DFT results

* HfTiMo2Si4 [Pm], neutral Hf-on-Ti antisite, 32-atom cell: r²SCAN (remark: doubtful: the cells may differ in a second way, such as a distortion that only some of them made, so their differences needn't come from the stated change) largest shift of a host atom 0.271 Å